First-principles data

Cu7Zn (P2/m, #10) by GFN1-xTB (tight binding) → B0 53 GPa
LaYLu2O6 (Pm, #6), -2% [100] uniaxial strain by revPBE → CBM effective mass 0.65 m_0